First-principles data

pyrite-type palladium diselenide(100) slab, 15.8 Å film
functional: PW91
theoretical band gap: 0.0 eV
measured: bulk PdSe2 (Pbca): band gap = 0.4 eV (thermal gap)